First-principles data

AlN(10-10), with one NH2 on each top Al and one H on each top N, N atom (in C3H10AlN2O; bonded to H, N and Al; accepting an H bond from N) of the adsorbed product of the step N-AlMe(OiPr)* + N2H4 → N-Al(OiPr)(NHNH2)* + CH4 (earlier: AlMe2(OiPr) monomer binds at N-H and loses Me as CH4), coverage 1.08 per nm²; r2SCAN+rVV10 (remark: the product may have lower forms); d_N-H 1.02 Å; d_N-N 1.44 Å; d_N-Al 1.87 Å; r(H···A) as hydrogen-bond acceptor from N–H 2.31 Å; height above the topmost non-hydrogen atom of the adsorbate-free surface 1.2 Å
Ru(0001)-p(2×2)-O (θ = 1/4, hcp sites), N atom (bonded to H, and to 3 Ru of the surface) of intact adsorbed NH, at a coverage of 0.99/nm²; r2SCAN+rVV10; d_N-H 1.02 Å; shortest adsorbate–surface N–Ru distance 1.99 Å; distance from N to the farthest surface Ru atom bonded to it 2.00 Å; height above the topmost non-hydrogen atom of the adsorbate-free surface 0.1 Å
α-cristobalite SiO2(101) with 4.9 NH2 per nm², surface N atom (bonded to H and Si, and to Si of the adsorbate; donating an H bond to N; level with the adsorbate-free surface's top heavy atom) beside the adsorbed product of the step N-H* + Si2Cl6 → N-Si(SiCl3)Cl2* + HCl (SiCl3 = trichlorosilyl), coverage 0.61 per nm²; r2SCAN+rVV10 (remark: one of several forms of this termination; the surface is metastable, as it has a lower form; the product may have lower forms); d_N-H 1.03 Å; d_N-Si 1.72 Å; N–Si(ads) bond length 1.69 Å; H···A contact length of the donated hydrogen bond (A = N) 2.26 Å